DFT results

r2SCAN with half a core hole predicts that an O atom (neighbours Ga at 1.88 Å (which has 4 O), Ga at 2.02 Å (5 O), In at 2.28 Å (6 O), In at 2.49 Å (6 O)) in amorphous In-Ga-Zn oxide (In:Ga:Zn = 3:2:1) (defect-free, quenched sample 3, 1 eV broadening, energy scale calibrated to ZnO's measured peak) (remark: such values missed their lab check; a learned potential made the glass) has an onset of the O K-edge absorption (where the cross-section reaches 0.25 Mb) of 532.11 eV, a centroid of the O K-edge absorption (over 528 to 548 eV) of 538.34 eV, a peak energy of the O K-edge absorption (1st of 4 peaks) of 534.2 eV, a peak energy of the O K-edge absorption (2nd of 4 peaks) of 535.9 eV, a peak energy of the O K-edge absorption (3rd of 4 peaks) of 538.2 eV and a peak energy of the O K-edge absorption (4th of 4 peaks) of 540.3 eV.

r²SCAN gives La diffusion by exchange with a vacancy in Ti2AlN [P63/mmc, No. 194] (on Al's site, paired with a vacancy of Al) a Bader charge of La (in the lowest state) of 0.17 e, a magnetic moment of La (in the lowest state) of 0 μB, a relaxation volume (in the lowest state) of 10.9 Å³, a shortest La-Ti distance (in the lowest state) of 2.55 Å and a shortest La-Al distance (in the lowest state) of 2.97 Å.